crystal; system; functional; remark; bulk energy of the parent phase with respect to monoclinic P21/c bulk [meV per cation]
unsupported 3-cation-layer HfO2 (100) slab cleaved from the tetragonal P42/nmc phase; indexed on a 3.6 × 3.6 × 5.2 Å cell, bare; r²SCAN+rVV10; not checked against measurements; 127.8